## a-TiO$_2$ (4.1 OH/nm²), full inhibitor layer of ethanol (bound by EtOH + OH* → C2H5O* + H2O), surface cell area 1.46 nm², 4.1 molecules nm⁻²
r²SCAN+rVV10 results
remark: one patch of a glass that a learned potential made; sensitive to the site
maximum opening diameter after the weakest-bound molecule is lost: 3.3 Å
projected vdW area of the molecules per unit surface area, overlaps counted once: 0.69
largest pinhole diameter: 3.2 Å
mean top-atom height of the adsorbed molecules above the surface: 1.7 Å

## bare W(110), full inhibitor layer of iodoethane (bound by EtI → C2H4* + I* + ½ H2), 1.48 nm² cell, 2.7 molecules per nm²
r²SCAN+rVV10 results
remark: the first product reacted further
maximum opening diameter after the weakest-bound molecule is lost: 4.5 Å
projected vdW area of the molecules per unit surface area, overlaps counted once: 0.81
largest pinhole diameter: 1.7 Å
mean top-atom height of the adsorbed molecules above the surface: 2.7 Å

## clean Mo(110) surface, full inhibitor layer of pentanenitrile (bound by BuCN → C5H8N* + ½ H2), surface cell area 1.54 nm², 2.6 molecules nm⁻²
r²SCAN+rVV10 results
maximum opening diameter after the weakest-bound molecule is lost: 4.7 Å
projected vdW area of the molecules per unit surface area, overlaps counted once: 0.82
largest pinhole diameter: 2.3 Å
mean top-atom height of the adsorbed molecules above the surface: 4.2 Å

## amorphous Al2O3 with 7.2 OH per nm², full inhibitor layer of CF3C2H4SH (bound by CF3C2H4SH + OH* → C3H4SF3* + H2O), 1.11 nm² cell, 2.7 molecules per nm²
r²SCAN+rVV10 results
remark: one patch of a glass that a learned potential made; the full layer is unfavourable at 200 °C and 100 Pa; the slab has a lower form
maximum opening diameter after the weakest-bound molecule is lost: 4.8 Å
projected vdW area of the molecules per unit surface area, overlaps counted once: 0.76
largest pinhole diameter: 3.6 Å
mean top-atom height of the adsorbed molecules above the surface: 3.8 Å

## clean Cu(111) surface, full inhibitor layer of benzoic acid (bound by PhCOOH → C7H5O2* + ½ H2), surface cell area 1.48 nm², 5.4 molecules nm⁻²
r²SCAN+rVV10 results
maximum opening diameter after the weakest-bound molecule is lost: 1.0 Å
projected vdW area of the molecules per unit surface area, overlaps counted once: 0.99
largest pinhole diameter: 0.3 Å
mean top-atom height of the adsorbed molecules above the surface: 7.8 Å

## clean Ru(0001) surface, full inhibitor layer of (3-aminopropyl)triethoxysilane (bound by APTES → SiC9H22NO3* + ½ H2), surface cell area 1.57 nm², 1.3 molecules nm⁻²
r²SCAN+rVV10 results
maximum opening diameter after the weakest-bound molecule is lost: 6.9 Å
projected vdW area of the molecules per unit surface area, overlaps counted once: 0.79
largest pinhole diameter: 3.0 Å
mean top-atom height of the adsorbed molecules above the surface: 7.2 Å

## amorphous Si3N4 with 4.3 NH2 and 4.3 NH per nm², full inhibitor layer of pyrrole (bound by pyrrole → C4H4N* + H*, opening a bond of the surface), 1.16 nm² cell, 1.7 molecules per nm²
r²SCAN+rVV10 results
remark: one more molecule would fit; one patch of a glass that a learned potential made; sensitive to the site; the slab has a lower form; this layer may not form
maximum opening diameter after the weakest-bound molecule is lost: 8.5 Å
projected vdW area of the molecules per unit surface area, overlaps counted once: 0.40
largest pinhole diameter: 6.9 Å
mean top-atom height of the adsorbed molecules above the surface: 3.8 Å

## pristine TiN(100), full inhibitor layer of chlorotrimethylsilane (bound by SiMe3Cl → SiC3H9* + Cl*), surface cell area 1.78 nm², 2.2 molecules nm⁻²
r²SCAN+rVV10 results
remark: its electronic state is in doubt
maximum opening diameter after the weakest-bound molecule is lost: 4.4 Å
projected vdW area of the molecules per unit surface area, overlaps counted once: 0.90
largest pinhole diameter: 1.8 Å
mean top-atom height of the adsorbed molecules above the surface: 4.8 Å

## a-SiO$_2$ (4.1 OH/nm²), full inhibitor layer of FC6H4NH2 (bound by FC6H4NH2 + OH* → C6H5NF* + H2O), surface cell area 1.45 nm², 3.4 molecules nm⁻²
r²SCAN+rVV10 results
remark: one patch of a glass that a learned potential made; the full layer is unfavourable at 200 °C and 100 Pa; the slab has a lower form; this layer may not form
maximum opening diameter after the weakest-bound molecule is lost: 3.4 Å
projected vdW area of the molecules per unit surface area, overlaps counted once: 0.82
largest pinhole diameter: 3.5 Å
mean top-atom height of the adsorbed molecules above the surface: 4.1 Å

## amorphous MoO$_3$ with 4.1 OH/nm² (model of the native oxide on Mo), full inhibitor layer of (dimethylamino)trimethylsilane (bound by SiMe3(NMe2) + H* → SiC3H9* + C2H7N), surface cell area 1.46 nm², 2.7 molecules nm⁻²
r²SCAN+rVV10 results
remark: one patch of a glass that a learned potential made
maximum opening diameter after the weakest-bound molecule is lost: 6.2 Å
projected vdW area of the molecules per unit surface area, overlaps counted once: 0.79
largest pinhole diameter: 2.3 Å
mean top-atom height of the adsorbed molecules above the surface: 2.9 Å

## amorphous HfO2 with 6.7 OH per nm², full inhibitor layer of butyl(dimethylamino)dimethylsilane (bound by SiMe2(nBu)(NMe2) + H* → SiC6H15* + C2H7N), 1.19 nm² cell, 2.5 molecules per nm²
r²SCAN+rVV10 results
remark: one patch of a glass that a learned potential made
maximum opening diameter after the weakest-bound molecule is lost: 4.2 Å
projected vdW area of the molecules per unit surface area, overlaps counted once: 0.96
largest pinhole diameter: 1.1 Å
mean top-atom height of the adsorbed molecules above the surface: 4.6 Å

## W native oxide, modeled as a-WO$_3$ with 4.1 OH/nm², full inhibitor layer of butylphosphonic acid (bound by BuPO3H2 + OH* → PC4H10O3* + H2O), surface cell area 1.46 nm², 1.4 molecules nm⁻²
r²SCAN+rVV10 results
remark: one more molecule would fit; one patch of a glass that a learned potential made
maximum opening diameter after the weakest-bound molecule is lost: 8.0 Å
projected vdW area of the molecules per unit surface area, overlaps counted once: 0.56
largest pinhole diameter: 5.3 Å
mean top-atom height of the adsorbed molecules above the surface: 3.4 Å